{"formula": "WSi2", "sg": "I4/mmm", "case": "Bi migration by the vacancy mechanism, on Si's site, paired with a vacancy of Si", "xc": "r2SCAN meta-GGA", "remark": "not checked against measurements; may not be converged with the cell's size", "E_b(solute–vacancy), with E_b > 0 for attraction [eV]": 1.35}
{"formula": "TiTaN2", "sg": "I41/amd", "case": "Fe migration by the vacancy mechanism, an ordered alloy, on N's site, paired with a vacancy of N", "xc": "PBEsol on r2SCAN geometries", "remark": "not checked against measurements", "E_b(solute–vacancy), with E_b > 0 for attraction [eV]": 0.50}
{"formula": "CMo2", "sg": "Pbcn", "case": "vacancy-mediated migration of Ti, Mo-site substitution plus Mo vacancy, a < c < b cell convention", "xc": "RPBE on r2SCAN geometries", "remark": "not checked against measurements", "E_b(solute–vacancy), with E_b > 0 for attraction [eV]": 0.01}
{"formula": "NTi", "sg": "Fm-3m", "case": "vacancy-mediated migration of Ga, replacing nitrogen, with a nitrogen-site vacancy as its partner", "xc": "PBEsol on r2SCAN geometries", "remark": "not checked against measurements", "E_b(solute–vacancy), with E_b > 0 for attraction [eV]": 0.06}
{"formula": "AlSc", "sg": "Pm-3m", "case": "vacancy-mediated migration of Ti, replacing aluminum, with an aluminum-site vacancy as its partner", "xc": "RPBE on r2SCAN geometries", "remark": "not checked against measurements", "E_b(solute–vacancy), with E_b > 0 for attraction [eV]": -0.05}
{"formula": "CZr", "sg": "Fm-3m", "case": "vacancy-mediated migration of Cd, replacing carbon, with a carbon-site vacancy as its partner", "xc": "r2SCAN meta-GGA", "remark": "not checked against measurements", "E_b(solute–vacancy), with E_b > 0 for attraction [eV]": 0.13}
{"formula": "CTi", "sg": "Fm-3m", "case": "vacancy-mediated migration of Ir, replacing titanium, with a titanium-site vacancy as its partner", "xc": "r2SCAN meta-GGA", "remark": "not checked against measurements", "E_b(solute–vacancy), with E_b > 0 for attraction [eV]": 0.82}
{"formula": "MoC", "sg": "P-6m2", "case": "V migration by the vacancy mechanism, on Mo's site, paired with a vacancy of Mo", "xc": "optB86b-vdW on r2SCAN geometries", "remark": "not checked against measurements", "E_b(solute–vacancy), with E_b > 0 for attraction [eV]": 0.10}
{"formula": "CW", "sg": "P-6m2", "case": "vacancy-mediated migration of Be, replacing carbon, with a carbon-site vacancy as its partner", "xc": "RPBE on r2SCAN geometries", "remark": "not checked against measurements", "E_b(solute–vacancy), with E_b > 0 for attraction [eV]": 0.34}
{"formula": "Si2Ti", "sg": "Cmcm", "case": "vacancy-mediated migration of Pt, Ti-site substitution plus Ti vacancy, a < c < b cell convention", "xc": "r2SCAN meta-GGA", "remark": "not checked against measurements", "E_b(solute–vacancy), with E_b > 0 for attraction [eV]": 0.26}
{"formula": "RuTi", "sg": "Pm-3m", "case": "Cd migration by the vacancy mechanism, on Ru's site, paired with a vacancy of Ru", "xc": "r2SCAN meta-GGA", "remark": "not checked against measurements", "E_b(solute–vacancy), with E_b > 0 for attraction [eV]": 0.11}
{"formula": "NbSi2", "sg": "P6222", "case": "vacancy-mediated migration of Ca, replacing silicon, with a silicon-site vacancy as its partner", "xc": "RPBE on r2SCAN geometries", "remark": "not checked against measurements", "E_b(solute–vacancy), with E_b > 0 for attraction [eV]": 1.36}